YbNiPtAs2 (Cmme), 1 + 1 superlattice
functional: DFT (r2SCAN)
mean bond length at the Pt site for 4-fold coordination: 2.533 angstrom